compound & system & functional & remark & nearest-neighbour Ti–O distance, charge state +4 [angstrom] & distance of the Ti atom from the lattice site, charge +4 [angstrom] \\
\hline
ceria (CeO2) & titanium incorporated on the cerium sublattice & r²SCAN & this charge state isn't settled & 1.90 & 0.72 \\